Computed values

compound  symmetry  system  method  remark  result
SrNiCuGe  P63mc  -  TASK  -  N(E) within ~0.4 eV of EF 0.402 states/eV per atom
Ca2Pb4Te3Se3  Pmmn, orthorhombic  (2,2) superlattice  SevenNet-0 (machine-learned potential)  -  E_f -0.92 eV/atom
Mn2FeGe  F-43m, cubic  -  optB86b-vdW  doubtful: it includes the strain energy of another functional's geometry  E_f -0.15 eV/atom
Ir3Rh3Sn2  R-3m, rhombohedral  (1,1) superlattice  PET-OMAD-S (machine-learned potential)  -  cell volume per atom 15.0 A^3/atom